At the DFT-PBEsol level, PbCdSe2 (space group Pmc2_1) (remark: without LO-TO splitting) shows a highest Γ-point phonon frequency of 191 cm-1.

At the MACE-MPA-0 (machine-learned potential) level, Co2NiAl (space group P4/mmm) (remark: without LO-TO splitting) shows a highest Γ-point phonon frequency of 311 cm-1.

At the SevenNet-0 (machine-learned potential) level, Zr6CAs (space group R-3) (remark: without LO-TO splitting) shows a highest Γ-point phonon frequency of 547 cm-1.

According to PET-OMat-S (machine-learned potential), Ti2Ni7 (space group Fmmm) (remark: without LO-TO splitting) has a highest Γ-point phonon frequency of 442 cm-1.

According to PET-OMat-S+D3(BJ) (machine-learned potential), K2SiBr6 (space group I4/m) (remark: without LO-TO splitting) has a highest Γ-point phonon frequency of 339 cm-1.

According to N12, LiBa2AuAs2 (space group P-6m2) (remark: without LO-TO splitting) has a highest Γ-point phonon frequency of 335 cm-1.

At the HSE06+D3(BJ) level, C6H15N3O7 (space group P2_1) (remark: without LO-TO splitting) shows a highest Γ-point phonon frequency of 3459 cm-1.

At the hybrid DFT (HSE06) level, MgMn2B2 (space group I4/mmm) (remark: doubtful: it relaxed to a cell whose proportions differ from the given one's by over 8%; without LO-TO splitting) shows a highest Γ-point phonon frequency of 647 cm-1.

According to SevenNet-l3i5 (machine-learned potential), CaRhC (space group P4_2/mmc) (remark: doubtful: it relaxed to a cell whose proportions differ from the given one's by over 8%; without LO-TO splitting) has a highest Γ-point phonon frequency of 672 cm-1.

According to PET-OMat-S (machine-learned potential), Sc2Rh4ZnAl (space group R-3m) (remark: without LO-TO splitting) has a highest Γ-point phonon frequency of 283 cm-1.

At the DFT-PBEsol level, PbCuSeF (space group P4/nmm) (remark: without LO-TO splitting) shows a highest Γ-point phonon frequency of 243 cm-1.

According to DFT (r2SCAN), C4H7I2NS2 (space group Cc) (+0.8% uniaxial strain along [010]) (remark: without LO-TO splitting) has a highest Γ-point phonon frequency of 3157 cm-1.

According to DFT (r2SCAN), CsBiTe2 (space group R3m) (remark: without LO-TO splitting) has a highest Γ-point phonon frequency of 126 cm-1.

According to PET-OMAD-S+D3(BJ) (machine-learned potential), indium(I) bromide (InBr) (space group Cmcm) (-4.5% biaxial strain in the (010) plane, other dimensions held) (remark: without LO-TO splitting) has a highest Γ-point phonon frequency of 126 cm-1.

According to SevenNet-l3i5 (machine-learned potential), Mn2IrCo2PtAl2 (space group Imma) (remark: without LO-TO splitting) has a highest Γ-point phonon frequency of 338 cm-1.

According to MACE-MPA-0 (machine-learned potential), HgZn6Te7 (space group R3m) (remark: without LO-TO splitting) has a highest Γ-point phonon frequency of 179 cm-1.

At the PET-MAD-S 1.6 (machine-learned potential) level, KZn2F5 (space group Immm) (remark: without LO-TO splitting) shows a highest Γ-point phonon frequency of 472 cm-1.

At the MACE-MPA-0 (machine-learned potential) level, InAl5NSb5 (space group P3m1) (remark: without LO-TO splitting) shows a highest Γ-point phonon frequency of 684 cm-1.

At the SevenNet-0 (machine-learned potential) level, Pb4Sn3Se7 (space group R3m) (remark: without LO-TO splitting) shows a highest Γ-point phonon frequency of 148 cm-1.

According to DFT (r2SCAN), La6Al2O (space group Fm-3m) (remark: without LO-TO splitting) has a highest Γ-point phonon frequency of 272 cm-1.

According to MACE-MPA-0+D3(BJ) (machine-learned potential), C2H6Zn (space group P2_1/c) (at 4 GPa) (remark: doubtful: it relaxed to a cell whose proportions differ from the given one's by over 8%; without LO-TO splitting) has a highest Γ-point phonon frequency of 3047 cm-1.

According to MACE-MPA-0 (machine-learned potential), Rh6PdPt (space group Cmmm) (remark: without LO-TO splitting) has a highest Γ-point phonon frequency of 225 cm-1.

According to PET-OMat-S (machine-learned potential), Sc2PdRh (space group P4/mmm) (remark: without LO-TO splitting) has a highest Γ-point phonon frequency of 334 cm-1.

According to BEEF-vdW, MgLiP (space group P4/nmm) (remark: without LO-TO splitting) has a highest Γ-point phonon frequency of 480 cm-1.